Calculated properties

* a single Zn adatom on TiN(111), with a full layer of F in the places of the next N: RPBE (remark: the same calculation in r2SCAN+rVV10 missed its lab check on barriers; a barrier under about 0.01 eV isn't resolved; an idealized termination) hopping barrier along the easiest diffusion direction 0.008 eV
* gas-phase oxidative addition Cu(hfac) + H2O → CuH(hfac)(OH), hfac: hexafluoroacetylacetonate: transition-state theory with Eckart tunneling on PBE0-D3(BJ)//ωB97X-D3(BJ) (remark: the same calculation in ωB97M-V missed its lab check on rates; in ωB97M-V at 300 °C it's limited by the product's own Gibbs energy, so only an upper bound; a species has a lower, rearranged form; may be far slower at low pressure) base-10 logarithm of the limiting high-pressure rate constant k∞ in cm³ molecule⁻¹ s⁻¹ at 100 °C -29.4, base-10 logarithm of the limiting high-pressure rate constant k∞ in cm³ molecule⁻¹ s⁻¹ at 200 °C -26.0, base-10 logarithm of the limiting high-pressure rate constant k∞ in cm³ molecule⁻¹ s⁻¹ at 300 °C -23.8, base-10 logarithm of the limiting high-pressure rate constant k∞ in cm³ molecule⁻¹ s⁻¹ at 400 °C -22.2
* amorphous Ru72Al18C10, melt-quenched: PBEsol (remark: some light atoms bonded to each other; a learned potential made the glass) characteristic distance from C to its nearest C neighbour 3.30 Å, typical C–Al distance (closest Al to each C) 2.77 Å, typical C–Ru distance (closest Ru to each C) 2.01 Å, characteristic distance from Al to its nearest Al neighbour 2.83 Å, typical Al–Ru distance (closest Ru to each Al) 2.49 Å, characteristic distance from Ru to its nearest Ru neighbour 2.53 Å
* Zr at the Σ3 (112)[1-10] symmetric tilt grain boundary in bcc W, substituting for W 1.4 Å from the boundary plane, one solute atom per 0.74 nm²: r2SCAN (remark: this method missed its lab check) energy change on moving the solute from a substitutional site in bulk W to the segregation site -0.02 eV